Simulation summary

Compound  System  Method  Remark  Voronoi atomic spin population ρ [electrons]
Si (silicon)  Sn–H defect pair (Sn(Si)–H(i)), charge 0, spin 1/2, about C3v symmetry, nucleus: Si with 4 Si at 2.34 to 2.37 Å and 1 H at 2.49 Å, 5.85 Å from the atom with the most spin, mean of 3 alike  r2SCAN on HSE06 geometries  this charge is never the stable one; sensitive to the k-mesh  0.022